amorphous InGaZnO4 of low density (4.75 g/cm³), O atom (bonded to 1 In and 2 Ga; 3.02 Å from the defect) at interstitial H (charge -1; as a hydroxyl; nearest metals Ga at 2.5 Å, Zn at 2.5 Å, Ga at 2.9 Å, Zn at 2.9 Å and Zn at 3.2 Å); HSE06 on r²SCAN geometries (remark: such values missed their lab check; a learned potential made the glass; metals trap two of the electrons, and in HSE06 such forms are almost never as stable as charge +1; includes a lasting rearrangement of the glass); ¹⁷O NMR quadrupolar coupling parameter C_Q: 5.51 MHz